Simulation summary

reaction Cu(dmap)2* → Cu(dmap)* + dmap* on Al-terminated θ-CuAl2(001) precovered with 10.9 O per nm², 1.83 nm² cell, dmap: 1-dimethylamino-2-propoxide
functional: RPBE//rev-vdW-DF2
remark: the surface itself rearranges; the layer rearranges into a higher form than its reference, and a lower one may exist; an adsorbed state may be short-lived; it may split as it lands; the layer has a lower arrangement that the search missed
activation energy from the adsorbed reactant: 0.75 eV

zinc-blende gallium(III) arsenide (space group F-43m), (V_As–Si_As) defect complex, charge +1, spin 1/2, about Cs symmetry, nucleus: As with 4 Ga at 2.45 to 2.48 Å, 2.45 Å from the atom with the most spin
functional: HSE
remark: this charge is never the stable one; the isotropic part lacks core polarization; in a test radical the isotropic part was over 25% off the all-electron value
⁷⁵As A-tensor principal value closest to zero: 20.3 MHz
⁷⁵As A-tensor principal value (second largest in magnitude): 23.9 MHz
largest-magnitude principal value of the ⁷⁵As hyperfine tensor: 59.7 MHz